Relaxed structures from a DFT study of Hf on Al's site in GaAlSb2 (P-4m2)

They can include metastable forms and reference structures, such as a clean host or a free molecule. Learned potentials proposed many of the starting structures, and made any amorphous part.

A periodic cell (Al11Ga12HfSb24, charge -1, net moment 2 μB), relaxed in HSE06:
48
Lattice="-4.3383 -8.6766 -6.1288 4.3383 -8.6766 6.1288 -8.6766 4.3383 6.1288" pbc="T T T"
Al -6.531 -6.523 -3.085
Hf -2.205 -6.49 -3.077
Al -2.156 -10.823 -3.043
Sb -2.187 -13.007 -1.564
Sb -6.476 -4.358 -1.557
Sb -6.49 -8.667 -1.513
Sb -2.162 -8.735 -1.445
Sb -2.145 -4.255 -1.432
Ga -4.335 -13.018 0.003
Ga -8.676 -8.667 -0.004
Ga 0.011 -8.71 0.044
Ga -8.638 -4.35 -0.032
Ga -4.335 -4.307 0.041
Ga -4.332 -8.706 0.058
Ga 0.026 -4.283 0.052
Sb -0.118 -15.201 1.42
Sb 0.01 -10.881 1.544
Sb -8.674 -6.505 1.524
Sb -4.34 -6.498 1.537
Sb 0.011 -6.497 1.51
Sb -8.601 -2.171 1.461
Sb -4.362 -10.879 1.564
Sb -4.334 -2.145 1.565
Sb 0.018 -2.125 1.559
Al -2.15 -6.486 3.045
Al -6.534 -10.864 3.081
Al -2.164 -10.855 3.065
Al 2.172 -10.861 3.076
Al -6.508 -6.505 3.067
Al 2.158 -6.503 3.061
Al -6.504 -2.156 3.077
Al -2.154 -2.153 3.085
Sb -6.51 -13.031 4.598
Sb -6.512 -8.678 4.585
Sb -2.142 -8.657 4.555
Sb 2.148 -8.682 4.558
Sb -6.515 -4.337 4.601
Sb -2.17 -4.334 4.601
Sb -6.517 0.013 4.605
Ga -8.702 -8.663 6.09
Ga -4.304 -8.678 6.087
Ga 0.003 -8.682 6.126
Ga -4.346 -4.346 6.131
Sb -4.351 -6.522 7.64
Sb -0.03 -6.515 7.649
Sb -4.348 -2.167 7.646
Al -2.192 -6.508 9.186
Ga -4.368 -4.37 12.211

A periodic cell (Al11Ga12HfSb24, net moment 1 μB), relaxed in HSE06 with forces of up to 0.10 eV/Å left:
48
Lattice="-4.3383 -8.6766 -6.1288 4.3383 -8.6766 6.1288 -8.6766 4.3383 6.1288" pbc="T T T"
Al -6.526 -6.521 -3.075
Hf -2.191 -6.492 -3.03
Sb -2.183 -13.007 -1.558
Sb -6.484 -4.354 -1.557
Sb -6.499 -8.668 -1.52
Sb -2.167 -8.775 -1.426
Sb -2.156 -4.221 -1.417
Ga -4.335 -13.011 -0.001
Ga 0.028 -8.701 0.048
Ga -8.652 -4.36 -0.048
Ga -4.362 -8.701 0.061
Ga -4.364 -4.308 0.051
Ga 0.037 -4.295 0.056
Sb -0.097 -15.193 1.428
Sb -8.605 -2.171 1.442
Sb 0.007 -10.872 1.541
Sb -8.67 -6.504 1.513
Sb -4.339 -6.5 1.54
Sb 0.015 -6.499 1.526
Sb -4.353 -10.874 1.561
Sb -4.347 -2.146 1.566
Sb 0.004 -2.13 1.56
Al -6.528 -10.86 3.071
Al -2.164 -10.849 3.067
Al -10.832 -6.503 3.055
Al -6.512 -6.503 3.063
Al -2.153 -6.487 3.053
Al -6.515 -2.161 3.088
Al -2.167 -2.159 3.087
Sb -6.513 -13.031 4.585
Sb -6.513 -8.677 4.577
Sb -2.141 -8.661 4.562
Sb 2.149 -8.683 4.568
Sb -6.514 -4.341 4.601
Sb -2.168 -4.335 4.602
Sb -6.518 0.011 4.602
Ga -8.694 -8.65 6.081
Ga -4.313 -8.663 6.072
Ga 0.001 -8.683 6.128
Ga -4.342 -4.343 6.126
Ga -4.341 0.003 6.123
Sb -4.336 -6.522 7.634
Sb -0.013 -6.511 7.641
Sb -4.342 -2.17 7.643
Al -6.496 -6.507 9.176
Al -2.176 -6.513 9.179
Al -6.503 -2.166 9.189
Ga -4.359 -4.371 12.207

A periodic cell (Al11Ga12HfSb24, charge -3), relaxed in HSE06 with forces of up to 0.17 eV/Å left:
48
Lattice="-4.3383 -8.6766 -6.1288 4.3383 -8.6766 6.1288 -8.6766 4.3383 6.1288" pbc="T T T"
Al -6.543 -6.534 -3.071
Hf -2.315 -6.451 -3.136
Al -2.199 -10.786 -3.044
Sb -2.201 -12.988 -1.598
Sb -6.444 -4.358 -1.571
Sb -6.459 -8.668 -1.488
Sb -2.14 -8.653 -1.512
Sb -2.128 -4.287 -1.437
Ga -4.318 -13.026 0.012
Ga -8.662 -8.657 -0.001
Ga 0 -8.724 0.043
Ga -8.603 -4.339 -0.016
Ga -4.249 -8.704 0.09
Ga -4.299 -4.294 0.072
Ga 0.045 -4.275 0.065
Sb -0.212 -15.225 1.338
Sb -0.02 -10.906 1.53
Sb -8.711 -6.508 1.531
Sb -4.371 -6.484 1.543
Sb -0.017 -6.495 1.481
Sb -8.684 -2.173 1.502
Sb -4.392 -10.902 1.564
Sb -4.387 -2.109 1.569
Sb -0.03 -2.117 1.553
Al -2.185 -10.872 3.049
Al -2.167 -6.475 3.026
Al 2.121 -6.5 3.049
Al -6.561 -10.867 3.073
Al 2.144 -10.905 3.069
Al -6.534 -6.508 3.063
Al -6.556 -2.153 3.087
Al -2.195 -2.139 3.093
Sb -2.134 -8.657 4.507
Sb 2.142 -8.704 4.516
Sb -6.493 -13.034 4.58
Sb -6.507 -8.678 4.569
Sb -6.517 -4.343 4.597
Sb -2.166 -4.335 4.598
Sb -6.508 0.023 4.596
Ga -8.703 -8.659 6.069
Ga -4.277 -8.701 6.093
Ga 0.009 -8.674 6.105
Ga -4.345 -4.36 6.135
Sb -4.379 -6.53 7.637
Sb -0.039 -6.526 7.64
Sb -4.375 -2.169 7.632
Al -2.209 -6.502 9.17
Ga -4.359 -4.411 12.175

A periodic cell (Al11Ga12HfSb24, charge -2, net moment 1 μB), relaxed in HSE06 with forces of up to 0.15 eV/Å left:
48
Lattice="-4.3383 -8.6766 -6.1288 4.3383 -8.6766 6.1288 -8.6766 4.3383 6.1288" pbc="T T T"
Al -6.549 -6.527 -3.076
Hf -2.267 -6.466 -3.069
Al -2.166 -10.822 -3.047
Sb -2.186 -13.001 -1.568
Sb -6.455 -4.357 -1.567
Sb -6.474 -8.666 -1.504
Sb -2.143 -8.719 -1.479
Sb -2.128 -4.235 -1.437
Ga -4.322 -13.016 0.014
Ga -8.662 -8.66 0.002
Ga 0.015 -8.717 0.044
Ga -8.613 -4.327 -0.02
Ga -4.29 -8.702 0.071
Ga -4.312 -4.309 0.054
Sb -0.17 -15.214 1.405
Sb 0.003 -10.892 1.544
Sb -8.69 -6.501 1.529
Sb 0.012 -6.496 1.513
Sb -8.652 -2.172 1.518
Sb -4.364 -10.88 1.577
Sb -4.353 -6.494 1.561
Sb -4.358 -2.137 1.574
Sb 0.002 -2.126 1.565
Al -2.147 -6.481 3.041
Al -6.538 -10.865 3.073
Al -2.16 -10.864 3.059
Al 2.168 -10.858 3.065
Al -6.523 -6.505 3.066
Al 2.161 -6.501 3.059
Al -6.524 -2.155 3.086
Al -2.168 -2.145 3.086
Sb -2.134 -8.662 4.529
Sb -6.493 -13.034 4.58
Sb -6.501 -8.678 4.569
Sb 2.154 -8.686 4.551
Sb -6.509 -4.339 4.599
Sb -2.159 -4.33 4.596
Sb -6.505 0.018 4.602
Ga -8.683 -8.67 6.083
Ga -4.285 -8.707 6.093
Ga 0.007 -8.684 6.119
Ga -4.337 -4.359 6.131
Ga -8.634 0.057 6.187
Sb -4.364 -6.532 7.64
Sb -0.042 -6.522 7.65
Sb -4.35 -2.173 7.638
Al -2.204 -6.507 9.178
Ga -4.345 -4.382 12.198

A periodic cell (Al11Ga12HfSb24, charge +1), relaxed in DD-RSH-CAM:
48
Lattice="-4.3383 -8.6766 -6.1288 4.3383 -8.6766 6.1288 -8.6766 4.3383 6.1288" pbc="T T T"
Al -6.545 -6.516 -3.059
Hf -2.17 -6.496 -3.032
Sb -2.184 -13.02 -1.552
Sb -6.504 -4.34 -1.557
Sb -6.515 -8.679 -1.539
Sb -2.174 -8.783 -1.446
Sb -2.166 -4.213 -1.437
Ga -8.675 -4.386 -0.041
Ga -4.39 -4.323 0.048
Ga -4.396 -8.692 0.05
Sb -0.09 -15.187 1.458
Sb -0.003 -10.858 1.546
Sb -8.658 -6.516 1.524
Sb -4.328 -6.508 1.543
Sb 0.006 -6.498 1.537
Sb -8.595 -2.17 1.455
Sb -4.352 -10.866 1.55
Sb -4.337 -2.153 1.555
Sb 0.003 -2.144 1.558
Al -10.827 -6.528 3.039
Al -6.522 -10.854 3.065
Al -2.177 -10.837 3.066
Al -6.501 -6.509 3.065
Al -2.157 -6.494 3.066
Al -6.49 -2.168 3.094
Al -2.167 -2.174 3.079
Sb -6.516 -13.022 4.58
Sb -6.51 -8.682 4.577
Sb -2.153 -8.667 4.575
Sb 2.149 -8.669 4.578
Sb -6.503 -4.348 4.592
Sb -2.168 -4.338 4.594
Sb -6.503 0.011 4.59
Ga -0.005 -8.678 6.134
Ga -8.687 -8.632 6.086
Ga -4.329 -8.633 6.083
Ga -4.335 -4.336 6.127
Ga -0.003 -4.337 6.128
Ga -4.34 -0.008 6.13
Ga -8.63 -4.344 6.171
Ga -8.621 0.026 6.174
Sb -0.013 -6.508 7.649
Sb -4.329 -6.505 7.651
Sb -4.341 -2.173 7.655
Al -6.499 -6.479 9.163
Al -2.169 -6.509 9.185
Al -6.501 -2.167 9.185
Ga -4.352 -4.383 12.213

A periodic cell (Al11Ga12HfSb24, charge -1, net moment 2 μB), relaxed in DD-RSH-CAM:
48
Lattice="-4.3383 -8.6766 -6.1288 4.3383 -8.6766 6.1288 -8.6766 4.3383 6.1288" pbc="T T T"
Al -6.536 -6.523 -3.084
Hf -2.209 -6.489 -3.078
Al -2.155 -10.825 -3.044
Sb -2.188 -13.008 -1.57
Sb -6.475 -4.357 -1.565
Sb -6.489 -8.667 -1.519
Sb -2.161 -8.738 -1.447
Sb -2.144 -4.25 -1.433
Ga -4.334 -13.019 0.004
Ga -8.675 -8.667 -0.004
Ga 0.015 -8.711 0.046
Ga -8.636 -4.352 -0.033
Ga -4.337 -4.307 0.043
Ga -4.333 -8.706 0.06
Ga 0.03 -4.281 0.053
Sb -0.128 -15.201 1.422
Sb -8.674 -6.505 1.529
Sb -4.34 -6.498 1.543
Sb 0.01 -6.496 1.514
Sb -8.596 -2.172 1.466
Sb -4.364 -10.88 1.571
Sb 0.009 -10.882 1.552
Sb -4.333 -2.144 1.572
Sb 0.018 -2.123 1.568
Al -2.15 -6.484 3.044
Al -6.536 -10.864 3.081
Al -2.166 -10.854 3.065
Al 2.173 -10.859 3.075
Al -6.508 -6.505 3.066
Al 2.157 -6.503 3.059
Al -6.501 -2.157 3.079
Al -2.154 -2.154 3.086
Sb -2.141 -8.656 4.548
Sb -6.508 -13.032 4.592
Sb -6.511 -8.678 4.579
Sb 2.147 -8.681 4.552
Sb -6.515 -4.338 4.595
Sb -2.169 -4.334 4.596
Sb -6.516 0.013 4.598
Ga -8.701 -8.661 6.087
Ga -4.303 -8.677 6.086
Ga 0.003 -8.682 6.126
Ga -4.346 -4.346 6.13
Sb -4.352 -6.523 7.645
Sb -0.032 -6.516 7.655
Sb -4.349 -2.167 7.65
Al -2.194 -6.508 9.186
Ga -4.368 -4.373 12.209

A periodic cell (Al11Ga12HfSb24, net moment 1 μB), relaxed in DD-RSH-CAM with forces of up to 0.14 eV/Å left:
48
Lattice="-4.3383 -8.6766 -6.1288 4.3383 -8.6766 6.1288 -8.6766 4.3383 6.1288" pbc="T T T"
Al -6.53 -6.521 -3.074
Hf -2.195 -6.491 -3.026
Sb -2.183 -13.009 -1.563
Sb -6.482 -4.354 -1.565
Sb -6.498 -8.668 -1.525
Sb -2.166 -8.782 -1.431
Sb -2.155 -4.212 -1.42
Ga -8.65 -4.361 -0.05
Ga -4.335 -13.011 0
Ga 0.03 -8.702 0.049
Ga -4.363 -8.702 0.062
Ga -4.365 -4.309 0.053
Ga 0.041 -4.293 0.057
Sb -0.102 -15.193 1.432
Sb -8.603 -2.172 1.448
Sb 0.006 -10.874 1.549
Sb -8.67 -6.504 1.517
Sb -4.339 -6.5 1.546
Sb 0.015 -6.499 1.53
Sb -4.354 -10.874 1.568
Sb -4.347 -2.145 1.572
Sb 0.002 -2.128 1.568
Al -6.53 -10.86 3.072
Al -2.165 -10.849 3.067
Al -10.831 -6.507 3.052
Al -6.512 -6.504 3.063
Al -2.152 -6.486 3.053
Al -6.513 -2.162 3.089
Al -2.168 -2.16 3.088
Sb -6.512 -13.032 4.578
Sb -6.512 -8.677 4.571
Sb -2.14 -8.66 4.555
Sb 2.149 -8.681 4.563
Sb -6.514 -4.342 4.595
Sb -2.168 -4.336 4.596
Sb -6.517 0.012 4.595
Ga -4.311 -8.664 6.072
Ga 0 -8.684 6.128
Ga -8.693 -8.649 6.08
Ga -4.342 -4.343 6.126
Ga -4.341 0.003 6.122
Sb -4.335 -6.523 7.639
Sb -0.014 -6.512 7.646
Sb -4.343 -2.17 7.647
Al -6.496 -6.503 9.174
Al -2.176 -6.513 9.178
Al -6.503 -2.166 9.187
Ga -4.358 -4.373 12.206

A periodic cell (Al11Ga12HfSb24, charge -3), relaxed in DD-RSH-CAM with forces of up to 0.21 eV/Å left:
48
Lattice="-4.3383 -8.6766 -6.1288 4.3383 -8.6766 6.1288 -8.6766 4.3383 6.1288" pbc="T T T"
Al -6.553 -6.536 -3.067
Hf -2.324 -6.449 -3.149
Al -2.197 -10.784 -3.04
Sb -2.201 -12.989 -1.607
Sb -6.441 -4.357 -1.578
Sb -6.457 -8.67 -1.493
Sb -2.136 -8.649 -1.51
Sb -2.126 -4.29 -1.436
Ga -4.316 -13.028 0.011
Ga -8.661 -8.656 -0.001
Ga 0.006 -8.726 0.047
Ga -8.598 -4.345 -0.017
Ga -4.25 -8.704 0.09
Ga -4.3 -4.294 0.072
Sb -0.233 -15.227 1.334
Sb -0.019 -10.907 1.542
Sb -8.712 -6.508 1.538
Sb -4.371 -6.485 1.549
Sb -0.019 -6.494 1.486
Sb -8.675 -2.174 1.499
Sb -4.396 -10.901 1.57
Sb -4.386 -2.108 1.576
Sb -0.029 -2.114 1.565
Al -2.189 -10.87 3.05
Al -2.168 -6.473 3.027
Al 2.12 -6.5 3.048
Al -6.565 -10.865 3.074
Al 2.146 -10.908 3.073
Al -6.534 -6.509 3.064
Al -6.554 -2.154 3.088
Al -2.196 -2.141 3.095
Sb -2.134 -8.656 4.5
Sb 2.142 -8.704 4.506
Sb -6.488 -13.032 4.575
Sb -6.503 -8.679 4.565
Sb -6.515 -4.345 4.59
Sb -2.164 -4.335 4.592
Sb -6.507 0.024 4.589
Ga -8.703 -8.655 6.065
Ga -4.273 -8.696 6.092
Ga 0.01 -8.673 6.104
Ga -4.343 -4.362 6.135
Ga -8.626 0.068 6.197
Sb -4.381 -6.531 7.644
Sb -0.044 -6.527 7.648
Sb -4.378 -2.168 7.636
Al -2.212 -6.501 9.171
Ga -4.358 -4.416 12.169

A periodic cell (Al11Ga12HfSb24, charge -2, net moment 1 μB), relaxed in DD-RSH-CAM with forces of up to 0.19 eV/Å left:
48
Lattice="-4.3383 -8.6766 -6.1288 4.3383 -8.6766 6.1288 -8.6766 4.3383 6.1288" pbc="T T T"
Al -6.556 -6.528 -3.073
Hf -2.276 -6.464 -3.071
Al -2.165 -10.824 -3.047
Sb -2.186 -13.003 -1.574
Sb -6.453 -4.356 -1.573
Sb -6.472 -8.666 -1.508
Sb -2.139 -8.724 -1.479
Sb -2.124 -4.23 -1.436
Ga -4.32 -13.017 0.014
Ga -8.661 -8.66 0.002
Ga 0.02 -8.719 0.048
Ga -8.61 -4.33 -0.021
Ga -4.29 -8.702 0.073
Ga -4.312 -4.309 0.055
Sb -0.185 -15.215 1.404
Sb -8.692 -6.501 1.534
Sb 0.01 -6.496 1.516
Sb -8.647 -2.174 1.519
Sb -4.368 -10.88 1.583
Sb 0 -10.893 1.553
Sb -4.354 -6.494 1.566
Sb -4.357 -2.137 1.58
Sb 0 -2.122 1.576
Al -2.148 -6.479 3.04
Al -6.541 -10.864 3.073
Al -2.164 -10.863 3.059
Al 2.168 -10.856 3.065
Al -6.524 -6.505 3.066
Al 2.16 -6.501 3.057
Al -6.522 -2.156 3.087
Al -2.17 -2.145 3.088
Sb -2.133 -8.661 4.522
Sb 2.154 -8.684 4.545
Sb -6.489 -13.034 4.575
Sb -6.497 -8.678 4.564
Sb -6.508 -4.34 4.593
Sb -2.157 -4.331 4.591
Sb -6.503 0.018 4.595
Ga -8.681 -8.668 6.081
Ga -4.282 -8.706 6.093
Ga 0.008 -8.684 6.118
Ga -4.336 -4.36 6.131
Ga -8.627 0.06 6.191
Sb -4.366 -6.533 7.644
Sb -4.352 -2.174 7.642
Sb -0.046 -6.523 7.655
Al -2.206 -6.507 9.178
Ga -4.343 -4.386 12.195
